First-principles data

- barium-doped HfO2 in the polar Pca2_1 phase, Ba on 6.25% of cation sites with compensating V_O on 3.12% of O sites, ε_biax = -2%, (111) film, one Hf30Ba2O62 SQS, monodomain, axes: 1 long, 3 along P (P = 0 in fluorite): r2SCAN+rVV10 (remark: not checked against measurements) piezoelectric charge constant d33,f of a clamped film, perpendicular to the film plane -7.56 pm/V
- wurtzite ZnO with 8.33% Cd on the cation sublattice, (0001) film, +3% epitaxial strain, one Zn44Cd4O48 SQS supercell, single-domain state: r2SCAN+rVV10 (remark: this method missed its lab check) piezoelectric charge constant d33,f of a clamped film, perpendicular to the film plane 12.86 pm/V